hexagonal Mg-Ni-Sn compound Mg14NiSn [P-6m2], neutral carbon interstitial (C_i), 32-atom simulation cell / r2SCAN meta-GGA (remark: doubtful: the cells may differ in a second way, such as a distortion that only some of them made, so their differences needn't come from the stated change) / density of states within about 0.4 eV of the Fermi energy 0.353 states/eV per atom